* Cu2FeSiSe4 (I-42m): r2SCAN modulus of rigidity 29 GPa, E 76 GPa
* Te4S (P3221, no. 154): r2SCAN+rVV10 modulus of rigidity 13 GPa, E 34 GPa
* CdIn (I41/a): r2SCAN modulus of rigidity 10 GPa, E 28 GPa
* CaMnSi2O6 (C2/c): r2SCAN+U modulus of rigidity 58 GPa, E 147 GPa
* ThPbTe3 (Fddd, no. 70): r2SCAN modulus of rigidity 12 GPa, E 30 GPa
* NiVP2O8 (P21/m, no. 11): r2SCAN+U modulus of rigidity 58 GPa, E 137 GPa
* Gd4Al4O11 (Pm): r2SCAN modulus of rigidity 113 GPa, E 280 GPa
* Be3Si4CN6 (R3): r2SCAN modulus of rigidity 186 GPa, E 440 GPa
* Zr2Hf2C3Cl2 (P-3m1, no. 164): r2SCAN+D4 modulus of rigidity 43 GPa, E 107 GPa
* lithium beryllium silicate (P21/c, no. 14): r2SCAN modulus of rigidity 68 GPa, E 171 GPa
* BaCs2Sb (F-43m, no. 216): r2SCAN modulus of rigidity 4 GPa, E 12 GPa
* ScCaTe2 (R-3m, no. 166): r2SCAN modulus of rigidity 33 GPa, E 81 GPa